Task: estimate the r2SCAN+rVV10 result for XeF₂ adsorbed on H-terminated 4H-SiC(0001), with one H on each top Si atom (non-dissociative adsorption, θ = 1.02 nm⁻²) (remark: at best metastable, as a reacted form is lower in r2SCAN+rVV10).
Answer: shortest non-bonded adsorbate Xe to surface H distance 3.19 angstrom and largest Xe-F bond length change upon adsorption 0.005 angstrom